Calculated properties

Within ωB97X-D3(BJ), gaseous SiH3(SiMe3)⁺ (doublet, cation of: (trimethylsilyl)silane) is found to have a zero-point energy of 3.665 eV.
The etch step (*GeH)(*Si)2SiF + HF(g) → (*Si)2SiF2 + *GeH2 (HF breaking the Si-Ge dimer bond) on (2×1)-reconstructed Si0.5Ge0.5(100) surface with each dimer atom terminated by one hydrogen atom (Si site with initial bond lengths Si–F 1.62 Å, Si–Si 2.35 and 2.36 Å, Si–Ge 2.46 Å, cleavage of the 2.46 Å bond, 1.22 nm² surface cell) was studied in transition-state theory on rev-vdW-DF2//r2SCAN+rVV10 (remark: r2SCAN+rVV10 missed its lab check on barriers; one random arrangement of the alloy), where its log₁₀ of the barrier-crossing rate (s⁻¹ per free site) from the gas phase at 25 °C and 1 Torr equals -12.1, its log₁₀ of the barrier-crossing rate (s⁻¹ per free site) from the gas phase at 250 °C and 1 Torr equals -5.5, its log₁₀ of the barrier-crossing rate (s⁻¹ per free site) from the gas phase at 600 °C and 1 Torr equals -1.9, its base-10 logarithm of the first-order rate constant in s⁻¹ for reaction of the adsorbed reactant at 25 °C equals -7.8, its base-10 logarithm of the first-order rate constant in s⁻¹ for reaction of the adsorbed reactant at 250 °C equals 1.0 and its base-10 logarithm of the first-order rate constant in s⁻¹ for reaction of the adsorbed reactant at 600 °C equals 5.7.
Within DFT (PBEsol), Ti on Ga's site in β-Ga2O3 [C2/m] (octahedral Ga site, charge +1) is found to have a Ti–O distance (5th to 6th nearest O atoms) of 2.10 Å and a Ti–O stretching force constant for the 5th to 6th nearest O atoms of 1.0 eV/Å².
The reaction O-H* + Hf(NMe2)4 → O-Hf(NMe2)3* + HNMe2 (Hf(NMe2)4 = tetrakis(dimethylamido)hafnium) at a full inhibitor layer of butyltrihydroxysilane (bound by Si(nBu)(OH)3 + H* → SiC4H11O2* + H2O; 2.8 per nm²), less one molecule per cell, on amorphous SiO2 with 4.1 OH/nm² (1.45 nm² periodic slab model) was studied in optB88-vdW//r2SCAN+rVV10 (remark: not checked against measurements; one patch of a glass that a learned potential made; the slab has a lower form), where its ΔE_r for forming the adsorbed products from the non-interacting reactants equals -2.86 eV and its ΔE_r for non-interacting reactants going to non-interacting products equals -2.00 eV.
Within ωB97M-V//ωB97X-D3(BJ), gaseous Zn(NCO) (name: (isocyanato)zinc) is found to have a positive-ion energy change on relaxing from the neutral's geometry of -0.28 eV and an anion energy change on optimisation from the neutral molecule's geometry of -0.28 eV.
Within r2SCAN-D4/SMD//B3LYP-D4 with no outer waters, the aqueous equilibrium [Cu(C2O4)(H2O)]⁻ + C2O4²⁻ ⇌ [Cu(C2O4)2]³⁻ + H2O (ligand, in any protonation state: oxalate) (remark: the same calculation in ωB97M-V/SMD missed its lab check; the method's mean absolute error on like measurements is 8.8 log units) is found to have a lg K for complex formation at 25 °C of 4.1.
Within r2SCAN-D4//ωB97X-D3(BJ), gaseous ZrMe⁺ (triplet, cation of: methylzirconium) (remark: the singlet is spin-contaminated, so the true gap is probably about twice this) is found to have a singlet energy relative to the triplet (without ZPE) of 0.21 eV.
an isolated system of one neutral ruthenium atom and one neutral platinum atom (lowest electronic state found, relative to the separated-atom limit) was studied in scalar-relativistic CCSD(T) (remark: not checked against measurements; lacks spin-orbit coupling, which matters here; less sure, as one determinant describes the pair poorly), where its pair interaction energy at an interatomic distance of 2.2 Å equals -3.283 eV.